Computed values

PbGe₃Te₄ (space group R3m, no. 160)
functional: r2SCAN
formation energy: -0.11 eV/atom

Na3InCl4 (space group R3m)
functional: r2SCAN
static dielectric constant: 15.3

manganese(III) fluoride (space group C2/c, no. 15)
functional: r²SCAN+U
density: 3.67 g/cm³
energy above competing phases: -82 meV/atom
experiment: density = 3.701 g/cm³ (monoclinic, VF3 type, powder, 291 K, X-ray diffraction)

BaCaLu₂F₁₀ (space group I4/mmm, no. 139)
functional: r²SCAN, of the electrons alone, at long wavelengths
refractive index: 1.564
birefringence: 0.010